{"compound": "aqueous [Ru(NH3)2(H2O)4]³⁺", "system": "octahedral, doublet", "method": "B3LYP-D4/C-PCM with no outer waters", "ruthenium–ammonia bond length [Å]": 2.070, "shortest ruthenium–water bond length [Å]": 2.030, "longest Ru–water bond distance [Å]": 2.116}